## Zn₃In₂F₈ (#12)
r2SCAN+rVV10 shifted to the HSE06 gap results
onset of direct absorption at 1 per μm: 3.74 eV
computed onset above band gap: 0.29 eV
onset of direct absorption at 10 per μm: 4.07 eV
direct absorption at 589 nm: 0.00 per μm
efficiency of an ideal solar cell 0.5 μm thick by direct absorption: 0.4 %

## NaLaZr₂O₆ (#44)
r2SCAN meta-GGA results
electron effective mass: 1.10 m_e

## YHf₂Ni₉ (#166)
r2SCAN meta-GGA results
states at the Fermi level: 0.77 per eV per atom

## Y₂RhSi₂ (#127)
r2SCAN meta-GGA results
states at the Fermi level per eV per atom of its element (Y 4d): 0.71
states at the Fermi level per eV per atom of its element (Rh 4d): 0.34
states at the Fermi level per eV per atom of its element (Si 3p): 0.15

## NaSi₃As₃ (#55)
r2SCAN meta-GGA results
volume: 23.6 Å³/atom

## Ba₂Sn₃S₈ (#12)
r2SCAN+rVV10 results
gap slope with pressure: 53.0 meV/GPa
computed gap slope with log volume: -2.61 eV
computed least direct gap slope with log volume: -0.10 eV
hydrostatic bulk modulus: 49.3 GPa

## TlPuGeO₅ (#2)
r2SCAN meta-GGA results
magnetic moment: 0.38 μB/atom

## ordered Zr₀.₅Ti₁.₅Rh₃ (#11)
r2SCAN meta-GGA results
nearest neighbours (Ti–Rh): 2.47 Å
nearest neighbours (Zr–Rh): 2.72 Å

## Zr₆C₅N (#12)
r2SCAN meta-GGA results
remark: metallic, and in good metals electrons carry most of the heat
electronic thermal conductivity by Wiedemann Franz at 300 K: 45 W/(m K)
bulk over shear modulus: 1.30
longitudinal sound speed: 8.50 km/s
transverse sound speed: 5.24 km/s
mean sound speed: 5.78 km/s
Debye temperature: 733 K
minimum lattice thermal conductivity: 1.9 W/(m K)

## CuHf₂F₁₁ (#15)
r2SCAN meta-GGA results
mean Bader charge (Cu): 1.83 e
mean Bader charge (Hf): 2.94 e
mean Bader charge (F): -0.70 e

## Ba₂Ag₅Zn₃ (#115)
r2SCAN meta-GGA results
nearest neighbours (Ag–Zn): 2.62 Å
nearest neighbours (Zn–Zn): 2.62 Å
nearest neighbours (Ag–Ag): 2.81 Å
nearest neighbours (Ba–Ag): 3.53 Å

## Ba₂Zn₇Ga (#115)
r2SCAN meta-GGA results
mean Bader charge (Ba): 1.23 e
mean Bader charge (Zn): -0.30 e
mean Bader charge (Ga): -0.33 e